Simulation summary

* Fe7Pt [I4/mmm]: WC average DOS within approximately ±0.2 eV of the Fermi level 0.504 states/eV per atom, DOS spin polarization near E_F -35.08 %, maximum atom-resolved spin moment 2.715 μB